First-principles data

According to r²SCAN+rVV10, the etch step (*NH)(*O)2SiF + HF(g) + HF(g) → (*NH)(*O)SiF2 + *OH + HF(g) (HF breaking the Si-O back bond, with a second HF as the proton's relay; NH in place of one of the site's O neighbours) on (101) surface of α-cristobalite SiO2 with a single-silanol density of 4.9 nm⁻² (1.63 nm² cell) (remark: charges from the smooth valence density) has a Bader charge of the reacting O atom at the transition state of -1.60 e and a Bader charge of the reacting Si atom at the transition state of 3.23 e.